Calculated properties

Formula, Case, Functional, Remark, Result
Ni(CH2CHCH2)Cp adsorbed on Ni/Si-terminated NiSi(111) precovered with 2.6 N(CH3)2 per nm², 1.16 nm² of surface per periodic cell, RPBE//rev-vdW-DF2, the same calculation in rev-vdW-DF2 missed its lab check on clean surfaces; it binds differently on the clean surface, change in adsorption energy relative to the clean surface (positive = weaker binding) 1.62 eV
interstitial O in amorphous In-Zn-O with an In/Zn atomic ratio of 2/1, "at a site where it relaxes in charge state 0 to a peroxide ion, with O–In bonds of 2.21 and 2.37 Å on one O and 2.18 and 2.18 Å on the other", DFT (r2SCAN), "a learned potential made the glass; not checked against measurements, and a related check on crystals missed; a single hole may be bound too weakly; one site in one model; includes a lasting rearrangement of the glass", effective electron–electron correlation energy U -0.70 eV
c-indium sesquioxide, "Ti atom occupying an In lattice site next to a C atom occupying an O lattice site, charge +2, C1 symmetry, local vibrational mode: the highest of 2, mainly a stretch of O-C", DFT (r2SCAN), -, fraction of the mode's kinetic energy localized on the defect's C atom 0.58; fractional contribution to the kinetic energy of the mode from one oxygen atom located 1.39 Å from the defect carbon 0.40; angle between ⟨110⟩ and the displacement of the defect C atom 8 deg
"van der Waals stack of 7 WSe₂ sheets in the order AbA, BcB, CaC, AbA, BcB, CaC, AbA", "site order: bottom to top, uppercase = anion", rev-vdW-DF2, not checked against measurements; sensitive to the choice of valence shells, interlayer binding energy Eb per interface 22.51 meV/Å²